Computed values

compound	space group	functional	density of states within about 0.2 eV of the Fermi level [states/eV per atom]
ZrCaSb	P4/nmm, No. 129	HSE12s	0.261